hexagonal Ti2AlC [No. 194], rhenium on the aluminum site (Re_Al)
functional: PBEsol on r2SCAN geometries
remark: not checked against measurements
dissolution energy of Re with elemental bulk Re and Al as reference states: 2.10 eV

HfC [Fm-3m], Pt on Hf's site
functional: PBEsol on r2SCAN geometries
remark: not checked against measurements
dissolution energy of Pt with elemental bulk Pt and Hf as reference states: 5.09 eV

cubic ScAl [No. 221], vanadium on the aluminum site, element-rich limits at μi = μi(pure element) or where a vacancy formation energy reaches zero, other compounds neglected
functional: PBEsol on r2SCAN geometries
remark: not checked against measurements
defect formation energy of dissolved V, Sc-rich chemical potentials, bulk V reference: -0.03 eV
defect formation energy of dissolved V, Al-rich chemical potentials, bulk V reference: 0.90 eV

tetragonal NbAl3 [No. 139], nickel on the aluminum site (Ni_Al), most stable of the symmetry-inequivalent sites, chemical-potential limits from the pure elements or the onset of spontaneous vacancies, other compounds neglected
functional: optB86b-vdW on r2SCAN geometries
remark: not checked against measurements
defect formation energy of dissolved Ni, Nb-rich chemical potentials, bulk Ni reference: -0.20 eV
defect formation energy of dissolved Ni, Al-rich chemical potentials, bulk Ni reference: 0.36 eV

GeS2 with an amorphous structure, one Cl2 molecule, guest in the most stable position of one cell, its centre 3.68 Å from the nearest atom of the empty glass, nearest guest–host pair Cl–S at 2.65 Å
functional: PBE0-D3(BJ) on r2SCAN+rVV10 geometries
remark: not checked against measurements; a learned potential made the glass; for the intact gas, which may also react with the glass
E_sol (vs. free gas, < 0 if bound): -0.61 eV

an extra Ge atom in amorphous Zr41Si11N48, relaxed from the largest voids, mean over sites
functional: RPBE on r2SCAN geometries
remark: not checked against measurements; a learned potential made the glass; an estimate, as the glass settled further at some sites
solution energy relative to bulk Ge: 0.43 eV

hexagonal TaB2 [No. 191], gold on the boron site (Au_B)
functional: PBEsol on r2SCAN geometries
remark: not checked against measurements
dissolution energy of Au with elemental bulk Au and B as reference states: 4.23 eV

an extra Ir atom in amorphous Hf2Si2O5N2, charge +3, Fermi level at mid-gap, mean over cells' lowest sites
functional: HSE06 on r2SCAN geometries
remark: not checked against measurements; a learned potential made the glass
solution energy relative to a free Ir atom: -2.18 eV

ZrB2 [P6/mmm], Ti on Zr's site, rich limits set by the pure elements or spontaneous vacancies, ignoring other compounds
functional: optB86b-vdW on r2SCAN geometries
remark: not checked against measurements; may not be converged with the cell's size
defect formation energy of dissolved Ti, Zr-rich chemical potentials, bulk Ti reference: 0.30 eV
defect formation energy of dissolved Ti, B-rich chemical potentials, bulk Ti reference: -2.86 eV

cubic Pd [No. 225], one helium atom captured by a single vacancy, He adjacent to 12 Pd, incl. vacancy formation, μ_He from He(g)
functional: r2SCAN+rVV10 on rescaled r2SCAN geometries
remark: not checked against measurements; run without spin, though r2SCAN would give the crystal moments
E_sol (no ZPE): 2.40 eV
solution energy E_sol with r²SCAN ZPE: 2.46 eV

orthorhombic Ni2Si [No. 62], antimony on the nickel site (Sb_Ni), most stable of the symmetry-inequivalent sites, chemical-potential limits from the pure elements or the onset of spontaneous vacancies, other compounds neglected
functional: PBEsol on r2SCAN geometries
remark: not checked against measurements
defect formation energy of dissolved Sb, Ni-rich chemical potentials, bulk Sb reference: 4.15 eV
defect formation energy of dissolved Sb, Si-rich chemical potentials, bulk Sb reference: 3.22 eV

cubic HfN [No. 225], calcium on the hafnium site (Ca_Hf), element-rich limits at μi = μi(pure element) or where a vacancy formation energy reaches zero, other compounds neglected
functional: optB86b-vdW on r2SCAN geometries
remark: not checked against measurements
defect formation energy of dissolved Ca, Hf-rich chemical potentials, bulk Ca reference: 0.06 eV
defect formation energy of dissolved Ca, N-rich chemical potentials, bulk Ca reference: -1.60 eV

orthorhombic TiSi [No. 62], niobium on the silicon site (Nb_Si), element-rich limits at μi = μi(pure element) or where a vacancy formation energy reaches zero, other compounds neglected
functional: optB86b-vdW on r2SCAN geometries
remark: not checked against measurements
defect formation energy of dissolved Nb, Ti-rich chemical potentials, bulk Nb reference: 1.66 eV
defect formation energy of dissolved Nb, Si-rich chemical potentials, bulk Nb reference: 3.21 eV

hexagonal VN [No. 187], iron on the vanadium site (Fe_V)
functional: RPBE on r2SCAN geometries
remark: not checked against measurements
dissolution energy of Fe with elemental bulk Fe and V as reference states: 2.66 eV

hexagonal NbSi2 [No. 180], one B atom captured by the Si monovacancy, B adjacent to 7 Si and 5 Nb, including the cost of creating the vacancy, alpha-rhombohedral boron as B source, elemental reservoir for the removed Si
functional: r2SCAN meta-GGA
remark: not checked against measurements
E_sol (no ZPE): 1.65 eV

Hf2Si2O5N2 with an amorphous structure, one triplet O2 molecule, guest in the most stable position of one cell, its centre 2.35 Å from the nearest atom of the empty glass, nearest guest–host pair O–Hf at 2.07 Å
functional: r2SCAN on r2SCAN+rVV10 geometries
remark: not checked against measurements; a learned potential made the glass; the search can miss sites where the gas takes an electron or reacts; the gas is partly an ion, which semilocal DFT favours; some of the gas's spin passes to the glass
E_sol (vs. free gas, < 0 if bound): 0.33 eV

RuTi [Pm-3m], Ir on Ti's site
functional: optB86b-vdW on r2SCAN geometries
remark: not checked against measurements
dissolution energy of Ir with elemental bulk Ir and Ti as reference states: 2.43 eV

LaAlO3 with an amorphous structure, one N2 molecule, guest in the most stable position of one cell, its centre 1.9 Å from the nearest atom of the empty glass, nearest guest–host pair N–O at 2.63 Å
functional: rev-vdW-DF2 on r2SCAN+rVV10 geometries
remark: not checked against measurements; a learned potential made the glass; bonds of the glass change
E_sol (vs. free gas, < 0 if bound): 0.74 eV

hexagonal NbN [No. 187], rhodium on the niobium site (Rh_Nb)
functional: optB86b-vdW on r2SCAN geometries
remark: not checked against measurements
dissolution energy of Rh with elemental bulk Rh and Nb as reference states: 3.72 eV

hexagonal WC [No. 187], nitrogen in an interstitial position (N_i), lowest-energy site, kick-out configuration with N on the C site, N coordinated by 1 C, host C displaced from lattice sites, N from NH3 releasing H2
functional: r2SCAN meta-GGA
remark: not checked against measurements
E_sol (no ZPE): 4.86 eV
solution energy E_sol including zero-point energy: 4.51 eV

hexagonal Os [No. 194], substitutional antimony atom (Sb_Os)
functional: r2SCAN meta-GGA
remark: not checked against measurements
solution energy of Sb relative to bulk Sb: 2.41 eV

Ti2N [P42/mnm], Re on Ti's site, rich limits set by the pure elements or spontaneous vacancies, ignoring other compounds
functional: RPBE on r2SCAN geometries
remark: not checked against measurements
defect formation energy of dissolved Re, Ti-rich chemical potentials, bulk Re reference: 1.75 eV
defect formation energy of dissolved Re, N-rich chemical potentials, bulk Re reference: -0.03 eV

hexagonal Ti2AlN [P6_3/mmc], gold substitutional on nitrogen
functional: PBEsol on r2SCAN geometries
remark: not checked against measurements
Au impurity formation energy, referenced to bulk Au and N2: 9.19 eV

Ta2O5 with an amorphous structure, one Ne atom, guest in the most stable position of one cell, its centre 2.38 Å from the nearest atom of the empty glass, nearest guest–host pair Ne–O at 2.49 Å
functional: r2SCAN on r2SCAN+rVV10 geometries
remark: not checked against measurements; a learned potential made the glass
E_sol (vs. free gas, < 0 if bound): 0.15 eV